First-principles data

At the DFT (r2SCAN) level, Re$_2$V (space group I4/mmm, tetragonal) shows a net moment of 0.00 μB/atom. At the r2SCAN+rVV10 level, GdNO$_4$ (space group Aem2, orthorhombic) shows a theoretical least direct gap of 3.39 eV.